Calculated properties

r²SCAN run on V_O–N complex near the a-HfO₂/a-InGaZn₄O₇ interface, in the amorphous InGaZn₄O₇, 0.9 Å away from interface 2 (remark: one site in one model; a metastable level in HSE06; the glass itself may hold the carrier; the defect moves or rebonds away from this site; includes a wider rearrangement of the stack; the same calculation in HSE06 missed its lab check) finished: (+3/+2) charge transition level above the a-InGaZn₄O₇ VBM = 1.06 eV